monoclinic zirconium dioxide, C atom occupying an O lattice site complexed with an O vacancy defect, charge -1, spin 1/2, on the O site with 4 Zr at a mean 2.21 Å and the O site with 3 Zr at a mean 2.09 Å, about C1 symmetry, nucleus: Zr with 5 O at 2.11 to 2.20 Å and 1 C at 2.12 Å, 4.15 Å from the atom with the most spin by PBEsol on HSE06 geometries (remark: not checked against measurements; the sign means little, as η is near 1) => quadrupolar coupling constant of ⁹¹Zr 58.4 MHz